Simulation summary

crystal & symmetry & system & theory & result \\
\hline
Zn$_{11}$BeTi$_{24}$O$_{60}$ & Imm2, #44 & - & DFT (r2SCAN) & formation energy per atom -2.81 eV per atom \\
ScNbB3 & Cmcm & (170) surface & DFT (r2SCAN) & work function 4.16 eV \\